First-principles data

RhSbSe [P213]; DFT (r2SCAN); magnetization M 0.00 μ_B/atom